{"compound": "ilmenite-type VCuO3", "space_group": "R-3, No. 148", "method": "r2SCAN+U", "elastic modulus (E) [GPa]": 103}
{"compound": "AlGa3Au3CuTe8", "space_group": "P-4, No. 81", "method": "r2SCAN+rVV10", "elastic modulus (E) [GPa]": 59}
{"compound": "Pd12P2H5", "space_group": "Pmm2", "method": "r2SCAN meta-GGA", "elastic modulus (E) [GPa]": 132}
{"compound": "Sc4NbV3Ir8Sb8", "space_group": "P-4", "method": "r2SCAN meta-GGA", "elastic modulus (E) [GPa]": 181}
{"compound": "InRhMg", "space_group": "P4_2/mmc, No. 131", "method": "r2SCAN meta-GGA", "elastic modulus (E) [GPa]": 129}
{"compound": "NaSbSeS", "space_group": "Cc, No. 9", "method": "r2SCAN+rVV10", "elastic modulus (E) [GPa]": 30}